Computed values

| crystal | symmetry | system | theory | lattice strain perpendicular to the (0001) planes [%] |
|---|---|---|---|---|
| MoVS2Se2 | #156 | biaxial ε∥ = +0.75%, (0001) plane | PBE+D3(BJ) | -0.327 |